{"compound": "adsorbate-free CoSi2(111) cut to expose an intact Si-Co-Si sandwich layer", "system": "surface Co atom (bonded to 7 Si, and to Si of the adsorbate; 0.4 Å below the adsorbate-free surface's top heavy atom) beside reacted SiH(NMe2)3 (split into C6H18N3Si (on Co and Si) and H (on Co)), adsorbate coverage of 0.91 per nm²", "method": "r²SCAN+rVV10", "remark": "other products may be lower", "smallest bond length d(Co–Si) [Å]": 2.23, "Co-Si bond length (max) [Å]": 2.44, "cobalt–silicon bond distance to the adsorbate [Å]": 2.20}